Computed values

Formula & Symmetry & System & Functional & Remark & Result \\
\hline
rhombohedral PdIr₂Fe(11-20) surface & R-3m & 6.7 Å thin film & HSE06 & - & density of states within about 0.2 eV of the Fermi level 0.611 states/eV per atom; spin polarisation near the Fermi level 18.27 %; largest spin moment on one atom 3.595 μB \\
hexagonal Ti₆CSb₂ & P-62m & neutral vacancy on the antimony sublattice, 27 atoms/cell & r2SCAN & - & mean outward shift of the defect site's first shell of neighbours -0.007 Å; largest shift of a host atom 0.148 Å \\
monoclinic InPd & C2/m & neutral palladium-on-indium antisite (next to 5 In and 6 Pd), 30-atom supercell, In-rich conditions & LDA & doubtful: it includes the strain energy of another functional's geometry & defect formation energy 2.25 eV \\
monoclinic IrPTe & P2₁/c & - & TPSS & doubtful: it includes the strain energy of another functional's geometry & energy of formation -0.44 eV per atom \\
orthorhombic Rb₂TeSe₂(110) surface & Cmc2₁ & 6.3 Å thin film & PBEsol & - & theoretical band gap 1.31 eV \\
LaOBr & - & (101)-cut slab, ca. 14 Å thick, outermost lanthanum exchanged for bismuth & HSE06 & - & theoretical band gap 3.47 eV \\
Ba2PtPd3Ga4 & C222 & Cd substituting for Pd (5-fold site), 1 in 9 & HSE06 & - & substitution energy 1.24 eV \\
rhombohedral RhTeS₂(11-20) surface & R-3m & 10.6 Å thin film & HSE06 & - & theoretical band gap 0.00 eV \\
trigonal TlScGeBr₆ & P312 & - & LDA & - & mean electron mass 2.67 electron masses \\
cubic MnWVTi & F-43m & - & MACE-MPA-0 (machine-learned potential) & - & volume 14.1 Å³ per atom \\
rhombohedral Zn₃Si₃WO₁₂ & R3 & gallium replacing zinc, 1 in every 6 substituted & r2SCAN & - & substitution energy 1.02 eV \\
tetragonal Pt₂HfSi₂ & I4/mmm & - & PBEsol & without LO-TO splitting & top optical phonon 567 cm⁻¹ \\